BaLiAgGa (space group P21/m), 2 + 2 superlattice by DFT-PBEsol -> formation enthalpy -0.26 eV per atom
CsKAgF5 (space group Pmm2), 2/2 superlattice by PET-MAD-S 1.6 (machine-learned potential) -> formation enthalpy -2.15 eV per atom
CsZnP (space group P63/mmc) by PET-OMAD-S (machine-learned potential) -> formation enthalpy -0.41 eV per atom
ordered CuSi0.5Ge0.5AsS (space group R3m), 2/2 superlattice by DFT (LDA) (remark: doubtful: it includes the strain energy of another functional's geometry) -> formation enthalpy -0.28 eV per atom
BaAu2Ga2 (space group P4/nmm) by DFT-r2SCAN -> formation enthalpy -0.63 eV per atom
C15 TiCo2 (space group Fd-3m) by vdW-DF-cx (remark: doubtful: it includes the strain energy of another functional's geometry) -> formation enthalpy -0.37 eV per atom
ZrRu2Ge2 (space group I4/mmm) by DFT-PBEsol -> formation enthalpy -0.47 eV per atom
IrGaSi (space group P2/c), 2/2 superlattice by DFT-PBEsol -> formation enthalpy -0.52 eV per atom
FePtMn2Ni4 (space group Amm2) by DFT-PBEsol -> formation enthalpy -0.03 eV per atom
YNi4In (space group F-43m) by MS-B86bl (remark: doubtful: it includes the strain energy of another functional's geometry) -> formation enthalpy -0.37 eV per atom
LaZrCo2SiGe (space group P2/m), 1 + 1 superlattice by DFT-HSE06 (remark: doubtful: it includes the strain energy of another functional's geometry) -> formation enthalpy -0.53 eV per atom
SrCaVO3 (space group P2/c), 2/2 superlattice by DFT-HSE06 (remark: not the ground state) -> formation enthalpy -2.67 eV per atom
Pd4AgAuSn2 (space group P4/mmm), 1/1 superlattice by DFT-PBEsol -> formation enthalpy -0.41 eV per atom
HfZrCS (space group P-6m2) by N12 -> formation enthalpy -1.39 eV per atom
ZnCdTaN3 (space group Cm), 2 + 2 superlattice by PET-OMAD-S (machine-learned potential) -> formation enthalpy -0.45 eV per atom
Nb2Ir2SiGe (space group P-6m2) by DFT-r2SCAN -> formation enthalpy -0.68 eV per atom